Q: What does r²SCAN-D4//ωB97X-D3(BJ) give for the gas-phase dissociative electron attachment e⁻ + Ir(acac) → Ir⁻ + acac (acac: acetylacetonato) (remark: not checked against measurements)?
A: The thermochemical threshold energy at 0 K is 1.84 eV.

Q: What does HSE06 give for an adatom of Br on free-standing monolayer 2H-MoS2 (remark: such values missed their lab check)?
A: The transition level above valence band (+1/0) is 0.38 eV, the transition level below conduction band (+1/0) is 1.84 eV, the transition level relative to the vacuum level (+1/0) is -5.99 eV, the transition level above valence band (0/-1) is 1.61 eV, the transition level below conduction band (0/-1) is 0.62 eV and the transition level relative to the vacuum level (0/-1) is -4.77 eV.

Q: What does r²SCAN give for an In atom (bonded to 5 O and 1 H; to 6 O without the defect; 1.85 Å from the defect) at an O vacancy holding two H (charge 0; as two H on metals; the missing O was bonded to 1 In and 3 Zn; nearest metals Zn at 1.9 Å, Zn at 1.9 Å, In at 2.1 Å, Zn at 2.2 Å and In at 3.6 Å) in a-InGaZnO (In:Ga:Zn = 5:1:6) (remark: not checked against measurements; a learned potential made the glass; with the core hole its sign may differ)?
A: The initial-state In 1s binding-energy shift (relative to its element's mean in the defect-free film) is -0.12 eV and the initial-state In 1s binding-energy shift (relative to the same atom without the defect) is 0.28 eV.

Task: estimate the transition-state theory on r²SCAN-D4//PBE0-D3(BJ) result for the gas-phase reaction Ge(NEt2)2 → Ge(NHEt)(NEt2) + C2H4 (remark: not checked against measurements).
Answer: log10 of the high-pressure rate constant in s⁻¹ (200 °C) -15.1, log10 of the high-pressure rate constant in s⁻¹ (300 °C) -10.1 and log10 of the high-pressure rate constant in s⁻¹ (400 °C) -6.6

Q: What does transition-state theory on rev-vdW-DF2//r²SCAN+rVV10 give for the reaction MoO2Cl2 → MoO2Cl* + Cl* at a full inhibitor layer of C6H6 (bound by C6H6 → C6H5* + ½ H2; 2.6 per nm²), less one molecule per cell, on clean Mo(110) surface (A = 1.54 nm², P = 10 Pa) (remark: not checked against measurements; the product can fall back, so it assumes a further step that takes 1 s; with estimated vibrations)?
A: The log10 of the net rate per site in s⁻¹, ignoring competing reactions (250 °C) is -1.1, the log10 of the net rate per site in s⁻¹, ignoring competing reactions (400 °C) is -0.9 and the log10 of the net rate per site in s⁻¹, ignoring competing reactions (550 °C) is -0.7.

Task: estimate the harmonic transition-state theory on RPBE//rev-vdW-DF2 result for the reaction Ir(C2H4)(Cp)* → Ir(C2H4)* + (Cp)* on Si-terminated IrSi(011) (axes b < a < c).
Answer: log10 of the forward rate constant in s⁻¹ (200 °C) 7.3, log10 of the forward rate constant in s⁻¹ (300 °C) 8.2, log10 of the forward rate constant in s⁻¹ (400 °C) 8.9 and log10 of the backward rate constant in s⁻¹ (300 °C, per site at unit coverages) 6.9

Q: What does RPBE//rev-vdW-DF2 give for formation of cyclo[CH(SiCl)CHCHCHCH]* and Cl* from cyclo[CH(SiCl2)CHCHCHCH]* on the CoSi(100) facet with Co/Si termination (remark: not checked against measurements)?
A: The reaction energy (each species adsorbed separately) is 0.03 eV.

Q: What does BEEF-vdW on rescaled rev-vdW-DF2 geometries give for subsurface interstitial H under the Cu(110) surface (1.8 H atoms/nm², most stable site 2.15 to 4.3 Å deep) (remark: the same calculation in rev-vdW-DF2 missed its lab check on pure metals)?
A: The absorption energy (H taken from gaseous ½ H2, negative if exothermic) is 0.69 eV and the energy relative to H on the surface is 0.58 eV.

Q: What does harmonic transition-state theory on RPBE//rev-vdW-DF2 give for the reaction Al(EtCp)I* → AlI* + (EtCp)* on Al/Ir-terminated IrAl(110)?
A: The log10 of the forward rate constant in s⁻¹ (200 °C) is 12.1, the log10 of the forward rate constant in s⁻¹ (300 °C) is 12.3, the log10 of the forward rate constant in s⁻¹ (400 °C) is 12.5 and the log10 of the backward rate constant in s⁻¹ (300 °C, per site at unit coverages) is 9.5.

Q: What does r²SCAN+rVV10 give for calcium-doped wurtzite ZnO (8.33% of cation sites) ((0001) growth plane, -1% biaxial strain, disorder represented by a single quasi-random Zn44Ca4O48 supercell) (remark: not checked against measurements)?
A: The electromechanical coupling kt² is 9.3 %.

Q: What does one-shot HSE06 on r²SCAN+rVV10 orbitals and geometries give for a slab model of the antipolar orthorhombic Pbca ZrO2 (010) surface (free-standing, 6 cation layers) (hkl for a 10.1 × 5.3 × 5.1 Å cell, ε_biax = -1.5%, bare) (remark: this method missed its lab check; the k-mesh can miss a band edge)?
A: The ionisation energy (from the bulk band edge, mean of both faces) is 8.99 eV.

Q: What does r²SCAN + spin-orbit coupling + Boltzmann transport with a constant mean free path give for Mo3Pd2N [P4132] (r2SCAN structure) (remark: not checked against measurements)?
A: The transverse orbital magnetoresistance Δρ/ρ (averaged over three axes, with field times mean free path at 100 T nm) is 4.4 %, the transverse orbital magnetoresistance Δρ/ρ (averaged over three axes, with field times mean free path at 1000 T nm) is 95 %, the longitudinal orbital magnetoresistance Δρ/ρ (averaged over three axes, with field times mean free path at 100 T nm) is 2.3 % and the longitudinal orbital magnetoresistance Δρ/ρ (averaged over three axes, with field times mean free path at 1000 T nm) is 23 %.

Task: estimate the r²SCAN-D4//ωB97X-D3(BJ) result for the gas-phase ion-pair formation e⁻ + MoOCl(OtBu) → MoCl(OtBu)⁺ + O⁻ + e⁻ (remark: not checked against measurements).
Answer: thermochemical threshold energy at 0 K 12.36 eV

Task: estimate the rev-vdW-DF2//r²SCAN+rVV10 result for a reconstruction of the fluorinated rutile TiO2 (110) facet with terminally bound and bridging F atoms, after HF adsorption (7.0 molecules nm⁻²) (1.15 nm² surface cell) (remark: a rebuilt layer, which a real surface needn't reach; sensitive to the slab's thickness).
Answer: shift of the vacuum level from the unmodified surface (against the potential deep in the slab) -0.37 eV

Task: estimate the GGA-PBEsol result for the band of the Si-B stretch of BH2 bonded to Si (mixed with the motion of the slab's own bonds; one mode per cell) at the reacting site after the step BH3(g) → BH2* + H* (at two bonded surface atoms (bare Si and bare Si)) on otherwise H-terminated Si(110) (cell area 1.3 nm²) (remark: the product may have lower forms).
Answer: harmonic wavenumber 707 cm-1

Q: What does GGA-PBEsol give for vacancy-compensated Mn-doped Pca2₁ HfO2, Mn on 9.38% of cation sites and vacancies on 4.69% of O sites (stress-free, single Hf29Mn3O61 special quasirandom structure, lowest-barrier path found without constraints for polarization reversal in 32 formula units) (remark: not checked against measurements; the polar phase is strongly distorted)?
A: The switching barrier is 52.0 meV per formula unit.